Calculated properties

r2SCAN+rVV10 gives bis(cyclopentadienyl)ruthenium adsorbed on amorphous Si$_{3}$N$_{4}$, surface groups: 4.3 NH$_{2}$/nm² + 4.3 NH/nm² (1.16 nm² periodic slab model) (remark: one patch of a glass that a learned potential made; the slab has a lower form) a change in the surface-normal dipole moment per cell on adsorption, positive if its positive end is on the vacuum side of 0.09 e Å, a zero-point energy correction to the adsorption energy of 0.03 eV and a molar entropy of adsorption (harmonic) at 250 °C and 1 bar of -164 J/(mol K). r2SCAN+rVV10 gives (dimethylamino)dimethyl(octyl)silane adsorbed on clean (0001) surface of ruthenium (1.57 nm² periodic slab model) (remark: crowded by its periodic images) a change in the surface-normal dipole moment per cell on adsorption, positive if its positive end is on the vacuum side of 1.25 e Å, an adsorbate-induced work function shift of -1.45 eV, a zero-point energy correction to the adsorption energy of -0.12 eV and a molar entropy of adsorption (harmonic) at 250 °C and 1 bar of -260 J/(mol K). r2SCAN+rVV10 predicts that H2O adsorbed on a full inhibitor layer of trimethoxy(propyl)silane (bound by Si(nPr)(OMe)3 + H* → SiC5H13O2* + CH4O; 2.8 per nm²) on a-SiO$_{2}$ with an OH site density of 4.1 sites/nm² (1.45 nm² periodic slab model) (remark: one patch of a glass that a learned potential made; the slab has a lower form) has a change in the surface-normal dipole moment per cell on adsorption, positive if its positive end is on the vacuum side of -0.06 e Å, a zero-point energy correction to the adsorption energy of 0.10 eV and a molar entropy of adsorption (harmonic) at 250 °C and 1 bar of -141 J/(mol K). r2SCAN+rVV10 gives acetic acid adsorbed on a-TiO$_{2}$ with an OH site density of 4.1 sites/nm² (1.46 nm² periodic slab model) (remark: one patch of a glass that a learned potential made) a change in the surface-normal dipole moment per cell on adsorption, positive if its positive end is on the vacuum side of 0.27 e Å, a zero-point energy correction to the adsorption energy of 0.06 eV and a molar entropy of adsorption (harmonic) at 250 °C and 1 bar of -188 J/(mol K). r2SCAN+rVV10 gives (cyclopentadienyl)trimethoxohafnium adsorbed on a-Al$_{2}$O$_{3}$ with an OH site density of 7.2 sites/nm² (1.11 nm² periodic slab model) (remark: one patch of a glass that a learned potential made; the slab has a lower form) a change in the surface-normal dipole moment per cell on adsorption, positive if its positive end is on the vacuum side of 0.17 e Å, a zero-point energy correction to the adsorption energy of 0.13 eV and a molar entropy of adsorption (harmonic) at 250 °C and 1 bar of -285 J/(mol K). r2SCAN+rVV10 gives dicarbonyl(cyclopentadienyl)(ethyl)ruthenium adsorbed on clean (110) surface of molybdenum (1.12 nm² periodic slab model) a change in the surface-normal dipole moment per cell on adsorption, positive if its positive end is on the vacuum side of 0.57 e Å, an adsorbate-induced work function shift of -0.97 eV, a zero-point energy correction to the adsorption energy of -0.10 eV and a molar entropy of adsorption (harmonic) at 250 °C and 1 bar of -243 J/(mol K).